DFT results

| Crystal | Space group | Case | Theory | Remark | E_f [eV] |
|---|---|---|---|---|---|
| ordered Si0.5Ge0.5 | Imm2, no. 44 | neutral antisite Si on the Ge sublattice (Si_Ge) (site 4 of 5), 50-atom cell, Ge-rich | GGA-PBEsol | doubtful: it includes the strain energy of another functional's geometry | -0.04 |
| In2Ga2Se3Te | P3m1 | neutral Te vacancy, under -3% of biaxial strain in the (0001) plane (on the ordered crystal's own axes), 32-atom cell, from the pure elements | PBEsol+D3(BJ) | doubtful: it includes the strain energy of another functional's geometry | 0.69 |
| MgCuAl4O8 | F-43m | neutral O vacancy (next to 3 Al and 1 Mg), 28-atom cell, from the pure elements | MACE-MPA-0 (machine-learned potential) | - | 6.12 |
| MoW5NbTa | R3m, no. 160 | neutral antisite W on the Ta sublattice (W_Ta), 32-atom cell, from the pure elements | r²SCAN | - | 0.20 |